Simulation summary

* TiNiSi4 (R-3m): DFT-PBEsol formation energy -0.43 eV per atom
* SbNbO4 (Pmn21): PBE+D3(BJ) formation energy -2.08 eV per atom
* Cd4S3Se (Amm2): DFT-PBE formation energy -0.65 eV per atom
* Cd6SeSTe4 (Cm): DFT-r2SCAN formation energy -0.61 eV per atom
* InGaBi2 (P3m1): MACE-MPA-0 (machine-learned potential) formation energy 0.03 eV per atom
* MgCdSnGeO6 (R3): r2SCAN+rVV10 (remark: doubtful: it includes the strain energy of another functional's geometry) formation energy -2.07 eV per atom
* GeC5Si2 (Cm): DFT-PBE formation energy 0.27 eV per atom
* Mg2Cd3SeTe4 (Cm): DFT-PBE formation energy -0.67 eV per atom
* BaPt2S3 (P41212): PW91 (remark: doubtful: it includes the strain energy of another functional's geometry) formation energy -1.02 eV per atom
* Ga2Al2SiO8 (Cm): SevenNet-0 (machine-learned potential) formation energy -2.49 eV per atom
* SnCSi4 (Cm): LAK (remark: doubtful: it includes the strain energy of another functional's geometry) formation energy 0.53 eV per atom
* L12 Mg3Sn: revPBE+D3(BJ) (remark: doubtful: it includes the strain energy of another functional's geometry) formation energy -0.15 eV per atom
* CuPt-ordered Ga2PAs (R3m): MACE-MPA-0 (machine-learned potential) formation energy -0.39 eV per atom
* TiS2 (P42/mnm): SevenNet-l3i5 (machine-learned potential) formation energy -1.17 eV per atom; vs experiment: TiS2 (α, P-3m1): formation enthalpy = -97.3 kcal/mol (298 K)
* Hf2TiZr3N4 (Cm): DFT-PBEsol formation energy -1.55 eV per atom
* PtAg (P-6m2): DFT-PBE formation energy -0.03 eV per atom
* V2WTa3C6 (P-6): DFT-PBEsol formation energy -0.02 eV per atom
* ReFe3 (P63/mmc): DFT-r2SCAN formation energy 0.39 eV per atom
* GeSb2Se2Te2 (R3m), sheet, 1 layer: PET-OMAD-S (machine-learned potential) (remark: doubtful: it includes the strain energy of another functional's geometry) formation energy 0.01 eV per atom
* Cd5HgS3TeSe2 (Pm): PET-OMAD-S+D3(BJ) (machine-learned potential) formation energy -0.46 eV per atom
* MnFeNi2 (I-4m2): SevenNet-l3i5 (machine-learned potential) formation energy -0.06 eV per atom
* Ti2WSi6 (C2/m): PW91 (remark: doubtful: it includes the strain energy of another functional's geometry) formation energy -0.32 eV per atom
* TiNbO4 (Cmmm): WC (remark: doubtful: it includes the strain energy of another functional's geometry) formation energy -2.93 eV per atom
* TiNiGe (Pnma): DFT (LDA) formation energy -0.73 eV per atom